{"formula": "HfO2:S in the polar Pca21 orthorhombic phase, 6.25% anion-site substitution", "case": "stress-free Hf32O60S4 supercell, uniform polarization switching through the Pbcm phase, oxygen passing through the cation planes", "xc": "r2SCAN+rVV10", "remark": "not checked against measurements", "activation barrier for ferroelectric switching [meV per formula unit]": 91.4, "energy offset of the reversed-polarization state from the starting state, without dopant migration [meV per formula unit]": -0.1, "P_s along c (ΔP/2) [μC/cm2]": 54.9}